Computed values

Calculations on a surface Ta atom (bonded to 2 H and 10 Ta; level with the adsorbate-free surface's top heavy atom; one of 2 alike) beside reacted AsH3 (split into As (on Ta) and 3 × H (on Ta)) on clean Ta(110) (surface coverage 0.81 nm⁻²) with r²SCAN ΔSCF on r²SCAN+rVV10 geometries (remark: its lab check passed, but had no case like this; other products may be lower) yield a Ta 4f7/2 core-level binding energy (CLBE, Fermi-level reference, aligned to one measured peak) of 22.03 eV, a tantalum 4f7/2 core-electron binding energy shift (ΔCEBE) from the same level in the substrate of 0.47 eV, an initial-state contribution to the Ta 4f7/2 core-level shift relative to the substrate peak of 0.54 eV and a Ta 4f7/2 final-state shift vs. the substrate line of -0.07 eV.